DFT results

## KLi2Bi (#59)
DFT (r2SCAN) results
me*: 0.16 m0

## PTaO4 (Cm)
TASK results
remark: doubtful
me*: 0.74 m0

## bismuth vanadium tetraoxide (#12)
DFT-PBEsol results
me*: 1.58 m0

## HgPbCl6 (R-3)
DFT (r2SCAN) results
me*: 0.44 m0

## ordered Sn2.5Si0.5N4 (#6)
DFT (r2SCAN) results
me*: 0.17 m0

## AgTlGeBr6 (#149)
AM05 results
me*: 1.14 m0

## ordered Al2Sb0.5P0.5Bi (#82)
DFT-PBEsol results
me*: 0.07 m0

## CuAgZnSiTe4 (I-4)
DFT (r2SCAN) results
me*: 0.08 m0

## In2S2Se (#44)
BEEF-vdW results
remark: doubtful: the gap is so narrow that the bands may be inverted
me*: 0.17 m0

## TaBiO5 (#15)
DFT (r2SCAN) results
me*: 1.22 m0

## Al2TeS2 (#9)
TASK results
me*: 0.43 m0

## Ba4Si3O10 (#139)
DFT (r2SCAN) results
me*: 0.45 m0

## NiGeO3 (#161)
DFT (r2SCAN) results
remark: not the ground state
me*: 0.32 m0

## LiFeF6 (#148)
LAK results
remark: doubtful
me*: 5.23 m0

## KLi2As (#160)
MVS results
me*: 0.28 m0

## CsRbCa2P2 (P4mm)
MS0 results
me*: 0.31 m0